Formula, Symmetry, Theory, Remark, Alloy formation enthalpy from the Pm parent compounds YTaS6 and YTaSe6 [meV/atom]
YTaSe3S3, Pm, GGA-PBE, doubtful: it includes the strain energy of another functional's geometry, 20.21